* F-terminated amorphous Al2O3 (7.2 F nm⁻²), surface Al atom (bonded to 2 O and F, and to C of the adsorbate; 0.9 Å below the adsorbate-free surface's top heavy atom) beside reacted AlMe3 (split into C2H6Al (on F) and CH3 (on Al)), coverage 0.90 per nm²: r²SCAN+rVV10 (remark: one small patch, and a learned potential made the glass; the surface is metastable, as it has a lower form; other products may be lower) distance from Al to its nearest bonded O neighbour 1.76 Å, maximum bond distance r_max(Al–O) 1.80 Å, bond distance R(Al–F) 1.80 Å, Al–C(ads) bond length 1.93 Å